{"compound": "silver gallium ditelluride", "space_group": "I-42d", "system": "(110) slab", "method": "r2SCAN+rVV10", "electron affinity χ from a semilocal functional [eV]": 4.36, "semilocal IP [eV]": 5.12}
{"compound": "Sc₃TaN₄", "space_group": "Cmmm", "system": "(201) slab", "method": "DFT (r2SCAN)", "remark": "on (201), next to N and Ta", "kinetic barrier to dissociation of surface-bound H₂ with the r2SCAN meta-GGA [eV]": 0.69, "dissociative adsorption barrier of gas-phase H₂ (r2SCAN) [eV]": 0.587, "EFS(H₂ dissociation, adjacent fragments, r²SCAN) [eV]": 0.17, "H₂ dissociation TS energy (r2SCAN) [eV]": 0.59}
{"compound": "Sc₆Te₂Se", "space_group": "Pnma", "method": "r2SCAN+rVV10", "ρ_calc [g cm⁻³]": 4.99, "energy above the convex hull of competing phases [meV atom⁻¹]": 2, "cohesive energy per atom [eV/atom]": 4.71, "D(EF) [per eV per atom]": 0.73}
{"compound": "Ni₁₆Sn₁₅PO₄₈", "space_group": "R3", "method": "r2SCAN+U", "remark": "the magnetic order is undecided", "site magnetic moment (max.) [μ_B]": 1.72, "saturation magnetization [T]": 0.00, "unsigned degree of spin polarisation at EF [%]": 12, "magnetic energy difference ΔE = E_other − EFM (lowest-energy other order) [meV per magnetic atom]": -2}
{"compound": "CoIn3Al8Sb12", "space_group": "P1", "method": "hybrid DFT (HSE06)", "computed band gap [eV]": 0.0}
{"compound": "Mg₄Ag₅In", "space_group": "P4/mmm", "method": "DFT (r2SCAN)", "volume per atom [A^3/atom]": 18}
{"compound": "ScCo2Ge", "space_group": "Fm-3m", "method": "DFT (r2SCAN)", "rigidity modulus [GPa]": 88, "Young's modulus [GPa]": 220}
{"compound": "weberite-type La3TaO7", "space_group": "Cmcm", "experimental value": "band gap = 4.6 eV (orthorhombic weberite)", "method": "B3LYP", "computed band gap [eV]": 5.4}